InVO4 (space group I41/a) by DFT-PBEsol -> lowest q = 0 optical phonon frequency ν_opt (minus sign if imaginary) 128.7 1/cm, one-third of the trace of the high-frequency dielectric tensor 5.956, static refractive index n(0) averaged over directions 2.441
NiAgCu2 (space group R3m) by EAM (force field) -> lowest q = 0 optical phonon frequency ν_opt (minus sign if imaginary) 53.60 1/cm